Calculated properties

zinc-blende SiGe in F-43m, interstitial Cu, an ordered alloy, charge 0, spin 1/2, about Td symmetry, nucleus: Ge with 4 Si at 2.40 to 2.43 Å and 1 Cu at 2.80 Å, 2.8 Å from the atom with the most spin, mean of 6 alike by HSE06 (remark: probably depends on the cell's size; the isotropic part lacks core polarization) -> ⁷³Ge isotropic HF parameter a -12.3 MHz, ⁷³Ge axial hyperfine parameter b (defined by A∥ = a + 2b) -0.10 MHz
diamond-cubic Ge, germanium vacancy adjacent to boron at a substitutional site, at the measured lattice, charge 0, spin 1/2, about Cs symmetry, nucleus: Ge with 4 Ge at 2.44 to 2.47 Å, 4.11 Å from the atom with the most spin, mean of 2 alike by PBEsol on HSE06 geometries (remark: sensitive to the k-mesh; rough, as it's sensitive to the k-mesh; the isotropic part lacks core polarization) -> ⁷³Ge isotropic HF parameter a -13.8 MHz, ⁷³Ge axial hyperfine parameter b (defined by A∥ = a + 2b) -1.56 MHz